Computed values

1. C₁₀H₈N₂O₃S (P1̄, No. 2): r2SCAN+rVV10 formation energy -0.24 eV/atom
2. Y-Sc-Ru compound YScRu (I4mm, No. 107): r2SCAN meta-GGA formation energy -0.39 eV/atom
3. Mn-Rh-Zn-Sn compound MnRh₄Zn₂Sn (P4/mmm, No. 123): r2SCAN meta-GGA formation energy -0.52 eV/atom
4. Cu-Au compound Cu₂Au₇ (P3̄1m, No. 162): r2SCAN meta-GGA formation energy 0.00 eV/atom
5. Ba-Pd-Sn compound BaPd₂Sn₅ (Immm, No. 71): r2SCAN meta-GGA formation energy -0.43 eV/atom
6. RbBrCl₂ (R3̄m, No. 166): r2SCAN+rVV10 formation energy -1.28 eV/atom [experimental value: RbBrCl2 (phase not stated): formation enthalpy -116.2 kcal/mol (298 K)]
7. lanthanum iron iridium germanide (La₂FeIr₄Ge₃) (P4̄m2, No. 115): r2SCAN meta-GGA formation energy -0.78 eV/atom
8. K3BaAc2O6 (C2/m): r2SCAN meta-GGA formation energy -2.46 eV/atom
9. cesium plutonium fluoride (Cs₂PuF₆) (P3̄m1, No. 164): r2SCAN+U formation energy -3.55 eV/atom
10. lithium germanide (LiGe) (I4₁/a, No. 88): r2SCAN meta-GGA formation energy -0.30 eV/atom
11. lanthanum palladium arsenide (La₂Pd₆As) (C2/m, No. 12): r2SCAN meta-GGA formation energy -0.82 eV/atom
12. Cs-In-Bi compound Cs₃In₂Bi₃ (Cmcm, No. 63): r2SCAN+rVV10 formation energy -0.46 eV/atom
13. Mn3Te2Se2 (C2/m): r2SCAN meta-GGA formation energy -0.64 eV/atom
14. Ba₃Sr₅Cu₅Co₃O₂₄ (P1, No. 1): r2SCAN+U formation energy -1.68 eV/atom
15. rubidium aluminum plutonium oxide (Rb₂AlPu₃O₁₂) (R3̄m, No. 166): r2SCAN meta-GGA formation energy -2.58 eV/atom
16. cesium rubidium thallium bromide (CsRbTl₂Br₈) (I4̄, No. 82): r2SCAN+rVV10 formation energy -1.08 eV/atom
17. Y-Mg-Zr compound Y₂Mg₆Zr (P6/mmm, No. 191): r2SCAN meta-GGA formation energy -0.01 eV/atom
18. V-Fe-Rh-Pt compound VFeRhPt (Pmmm, No. 47): r2SCAN meta-GGA formation energy -0.48 eV/atom
19. rubidium gallium iodide (RbGaI₂) (R3̄m, No. 166): r2SCAN+rVV10 formation energy -0.96 eV/atom
20. Cr-Ni-Pt compound Cr₂NiPt₆ (Fmmm, No. 69): r2SCAN meta-GGA formation energy -0.31 eV/atom
21. Ba-Ni compound Ba₅Ni₂ (C2/c, No. 15): r2SCAN meta-GGA formation energy 0.11 eV/atom
22. Mn2Pd6Sb (C2/m): r2SCAN meta-GGA formation energy -0.40 eV/atom
23. AgHgSF (Pmma, No. 51): r2SCAN meta-GGA formation energy -0.71 eV/atom
24. CuSO4 (P-42c): r2SCAN+U formation energy -1.22 eV/atom [experimental value: CuSO4 (orthorhombic, Pnma): formation enthalpy -771.4 kJ/mol]